{"compound": "monoclinic HfO2(001) on amorphous SiO2", "system": "Hf atom (bonded to 6 O at 2.05 to 2.25 Å; 2.2 Å from the defect's centre; 4.1 Å into the monoclinic HfO2 from the interface) at an O vacancy (charge +1; spin moment 1 μB; 5.9 Å into the monoclinic HfO2 from the interface) in a stack", "method": "PBEsol ΔSCF on HSE06 geometries", "remark": "atoms' shifts narrowly missed their lab check; one small model of the interface; the frozen core made Hf's shifts 21% too large in test molecules", "initial-state term of ΔE_B(Hf 4f) relative to the mean E_B inside defect-free monoclinic HfO2 [eV]": 0.17}